Crystal	Space group	Method	Energy of formation [eV per atom]	experiment
Lu2Hf4Ga3N3	Cmcm	DFT (r2SCAN)	-1.26	-
BaCN2	R-3c	DFT (r2SCAN)	-0.89	BaCN2 (phase not stated): formation enthalpy -63.6 kcal/mol (298 K)
MgZr3N	Cmcm	DFT (r2SCAN)	-0.80	-
Ca4PbTi3O12	P21	DFT (r2SCAN)	-3.05	-